Crystal & Space group & System & Theory & Remark & Result & experiment \\
\hline
Pt$_{4}$PdNi$_{3}$Si$_{8}$ & Pm & -1.6% biaxial strain in the (001) plane & MACE-MPA-0 (machine-learned potential) & - & volume 13.9 Å³ per atom & - \\
Ca3Pd6NiP4 & C2/m & - & DFT (PBE) & - & largest spin moment on one atom 0.000 μB & - \\
In$_{3}$AlSb$_{3}$As & Pmmm & - & SevenNet-0 (machine-learned potential) & - & volume 26.5 Å³ per atom & - \\
fcc iron & Fm$\bar{3}$m & - & DFT (PBE) & - & density of states within about 0.2 eV of the Fermi level 1.084 states/eV per atom; mean Fermi velocity 3.334 10⁵ m/s; spin polarisation near the Fermi level -69.92 %; largest spin moment on one atom 2.670 μB & ordered moment = 0.7 μB (γ, for Fe, neutron diffraction) \\
BiTiO$_{3}$ & R3m & - & DFT (PBE) & - & density of states within about 0.2 eV of the Fermi level 0.590 states/eV per atom & - \\
Pt$_{2}$GeSi & P4mm & - & PET-OMat-S (machine-learned potential) & without LO-TO splitting & highest zone-center phonon 325 cm⁻¹ & - \\
Pd$_{3}$Ni$_{4}$ & R3m & spins alternating (11-20) planes & DFT (PBEsol) & doubtful & density of states within about 0.4 eV of the Fermi level 1.855 states/eV per atom & - \\
YAgOSe & R3m & at 8 GPa & DFT (PBEsol) & - & change in volume -8.422 % & - \\